We ran DFT-HSE06 on α-germanium nitride (+2.4% axial strain along [112̄0] at fixed cross-section) and found that its computed minimum direct band gap is 3.503 eV.
We ran GW (G₀W₀@HSE06) on Cs₂LiIrCl₆ (space group P3̄m1) and found that its computed minimum direct band gap is 5.024 eV.
We ran PBEsol+D3(BJ)+SOC on sodium hydrosulfide (NaHS) (space group R3m) and found that its computed minimum direct band gap is 3.030 eV.
When indium niobate (InNbO₄) (space group P2/c) is calculated with rev-vdW-DF2, the computed minimum direct band gap is 3.108 eV.